Simulation summary

Within LAK on r²SCAN geometries, an O atom (bonded to 1 In and 2 Ga; 2.85 Å from the defect) at an O vacancy (charge +2; the missing O was bonded to 1 In and 2 Ga; nearest metals In at 1.9 Å, Ga at 2.0 Å, Ga at 2.1 Å, In at 3.3 Å and In at 3.4 Å) in amorphous indium-gallium oxide (1:2 In:Ga) (remark: such values missed their lab check; a learned potential made the glass; includes a lasting rearrangement of the glass) is found to have a quadrupole coupling C_Q of ¹⁷O of 5.41 MHz.
An O atom (bonded to 1 In, 1 Ga and 1 Zn; 2.92 Å from the defect) at an O vacancy holding one H (charge +1; as H on metal; the missing O was bonded to 4 In; nearest metals In at 2.0 Å, In at 2.3 Å, In at 2.5 Å, In at 2.7 Å and In at 3.6 Å) in amorphous In-Ga-Zn oxide (In:Ga:Zn = 2:1:1) was studied in HSE06 on r²SCAN geometries (remark: such values missed their lab check; a learned potential made the glass), where its quadrupole coupling C_Q of ¹⁷O equals 2.50 MHz.